Calculated properties

crystal	space group	system	functional	remark	result
Cd3SnTe4	I-42m	neutral vacant cadmium site (Va_Cd) (site 2 of 2), 32-atom cell, from the pure elements	MACE-MPA-0 (machine-learned potential)	-	energy of formation 0.6 eV
CaPS3	P21/c	antimony dopant on a sulfur site (Sb_S) (site 2 of 3), 1 in 24	PBEsol	-	total spin magnetic moment of the cell 1 μB
Ti2GaC MAX phase	P63/mmc	Fe substituting for Ga, 1 in 8	BEEF-vdW	-	density of states N(E) averaged over approximately EF ± 0.4 eV 0.514 states/eV per atom; spin polarisation near the Fermi level -4.33 %; maximum spin magnetic moment on a single atom 2.403 μB
Zr3Fe	Cmcm	(100) surface, 4.9 Å film	HSEsol	-	vacuum work function 3.3 eV
SrAuAl	Pnma	-	r2SCAN	-	ΔEf -0.7 eV per atom
In7GaTe8	C2	tin dopant on an indium site (Sn_In) (site 5 of 5), 1 in 14	r2SCAN+SOC	-	computed ε(lowest unoccupied) − ε(highest occupied) 0.000 eV
orthorhombic Ti3Sn	-	-	r2SCAN	-	volume 18 Å3/atom
L10 NiFe	-	tantalum dopant on an iron site (Ta_Fe), 1 in 16	PBEsol	-	density of states N(E) averaged over approximately EF ± 0.4 eV 0.800 states/eV per atom; spin polarisation near the Fermi level -26.33 %; total spin magnetic moment of the cell 45.78 μB; maximum spin magnetic moment on a single atom 2.608 μB
Ti2TaNi2Al5	P4/mbm	neutral vacant aluminum site (Va_Al) (next to 4 Al, 4 Ni and 4 Ti), 40-atom cell	HSE06	-	density of states N(E) averaged over approximately EF ± 0.4 eV 0.434 states/eV per atom
V3Ga2C	P4132	silicon dopant on a gallium site (Si_Ga), 1 in 8	r2SCAN+rVV10+SOC	-	ΔE_sub 0.0 eV
zirconium orthogermanate	I41/a	(101) surface plane, 4.4 Å film	LDA	-	computed min. direct gap 3.234 eV
KNiAu3C6N6	P312	neutral N-on-C antisite, 34-atom cell	DD-r2SCANH	doubtful	computed widest DOS gap near the Fermi level EF 2.021 eV
MgZr3N	Pm-3m	neutral vacant magnesium site (Va_Mg), 35-atom cell, from the pure elements	HSE06	doubtful: it includes the strain energy of another functional's geometry	energy of formation 3.0 eV
CsKLaBiSe4	P2/m	-	TM	doubtful	directionally averaged hole effective mass (harmonic mean) 0.763 mₑ
Fe2Ni3Al3	Amm2	-	LDA	-	density of states N(E) averaged over approximately EF ± 0.4 eV 0.747 states/eV per atom; spin polarisation near the Fermi level -19.91 %; maximum spin magnetic moment on a single atom 2.264 μB
Pb2Si2GeC3	Amm2	-	LDA	doubtful: it includes the strain energy of another functional's geometry	formation energy referenced to the Amm2 phases of PbSiGe2 and PbSiC2 58.30 meV per atom
melilite-type Ba2CoGe2O7	-	neutral cobalt-on-germanium antisite defect (Co_Ge), 24-atom cell, from the pure elements	r2SCAN	-	energy of formation 2.4 eV
LaBi3	I4/mmm	(100) surface plane, 4.7 Å film	r2SCAN+SOC	-	computed Eg 0.0 eV
RbIn4I5	I4/m	-	PET-OMAD-S (machine-learned potential)	without LO-TO splitting	ω_max(Γ) 114 cm^-1
NaCl-type tin monotelluride	-	molybdenum dopant on a tin site (Mo_Sn), 1 in 16	GAM	-	total spin magnetic moment of the cell 4.001 μB; maximum spin magnetic moment on a single atom 3.121 μB
Ta3Mo3C4	P4mm	neutral Ta vacancy (site 1 of 3), 40-atom cell, from the pure elements	PET-OMat-S (machine-learned potential)	-	energy of formation 4.3 eV
Fr4NaAg3S4	C2/m	-	PBEsol	-	electron effective mass m* 0.63 mₑ
MoPt3Pd3	-	(0001) film, about 9 Å thick (on the ordered crystal's own axes)	r2SCAN	-	density of states N(E) averaged over approximately EF ± 0.2 eV 0.809 states/eV per atom
Sc3HfCu2	P4/mmm	(110) surface plane, 4.5 Å film	HSE06	-	computed Eg 0.0 eV
Pb2CdSe2Te	Immm	(010) surface plane, 9.1 Å film	HSE06	doubtful: this k-mesh is coarse for a metal	CBM depth below vacuum 3.7 eV
Ca2Ni3ZnSi4	C222	platinum dopant on a nickel site (Pt_Ni) (4-fold site), 1 in 9	r2SCAN	-	ΔE_sub -1.1 eV
MnRh6Al5	Cmmm	-	MACE-MPA-0 (machine-learned potential)	without LO-TO splitting	ω_max(Γ) 357 cm^-1
CoPdNi2	I-4m2	(100) surface plane, 8.9 Å film	HISS	doubtful: the cells may be in different spin or electronic states, so their differences needn't come from the stated change	density of states N(E) averaged over approximately EF ± 0.2 eV 0.213 states/eV per atom; spin polarisation near the Fermi level -12.49 %; maximum spin magnetic moment on a single atom 2.442 μB
ThCrS3	Pnma	(001) surface plane, 5.8 Å film	rVV10+SOC	not the ground state; doubtful: it includes the strain energy of another functional's geometry	surface formation energy 0.7 J/m^2
MgFe6P4	P-6m2	zinc dopant on an iron site (Zn_Fe) (11-fold site), 16.7% Zn	LDA (VWN)	-	density of states N(E) averaged over approximately EF ± 0.4 eV 0.821 states/eV per atom; spin polarisation near the Fermi level -22.49 %; total spin magnetic moment of the cell 1.816 μB; maximum spin magnetic moment on a single atom 0.779 μB
Ti7Nb3	-	(100)-oriented film, about 13 Å thick (on the ordered crystal's own axes), with Mn for the outermost Ti	PBEsol	-	vacuum work function 3.8 eV
HfNb2Mo	F-43m	scandium dopant on a hafnium site (Sc_Hf), 1 in 8	MACE-MPA-0 (machine-learned potential)	-	ΔE_sub 0.6 eV